Computed values

Compound; Space group; Method; Remark; E_f [eV/atom]
Sr2SnBr8; #12; PET-MAD-S 1.6+D3(BJ) (machine-learned potential); -; -1.81
MgCd3Se3Te; Pmm2; N12; -; -0.45
Ag2ZnBr2I2; #1; DFT (LDA); doubtful: it includes the strain energy of another functional's geometry; -0.67
Zr5SSe4Te5; #156; N12; doubtful: it includes the strain energy of another functional's geometry; -1.06